Formula, Case, Theory, Remark, "r‡(N–N), breaking bond [angstrom]", TS imaginary mode frequency with a frozen slab (absolute value) [cm⁻¹], net Bader charge on the adsorbate in the activated complex [e], ZPE difference between transition state and initial state [eV]
reaction N2H4* → 2 NH2* on Mo(110) precovered with 1.1 PhMe per nm², surface cell area 1.75 nm², rev-vdW-DF2, -, 1.76, 570, -0.22, -0.10
the reaction (CH3)2NNH2* → N(CH3)2* + NH2* on Rh(111) precovered with 9.9 F per nm², 1.01 nm² cell, rev-vdW-DF2, "the barrier may be too high, as the path starts above the reactants' lowest state", 1.98, 402, 0.45, -0.07
elementary step (CH3)2NNH2* → N(CH3)2* + NH2* over Ir(111) in the presence of 7.8 preadsorbed NH species per nm², surface cell area 1.03 nm², rev-vdW-DF2, the layer has a lower arrangement that the search missed, 1.77, 405, 0.02, -0.03
the reaction N2H4* → 2 NH2* on Ru(10-15) precovered with 1.2 dmpd per nm², "1.69 nm² cell, dmpd: 2,4-dimethylpentadienyl", rev-vdW-DF2, -, 1.86, 462, -0.10, -0.12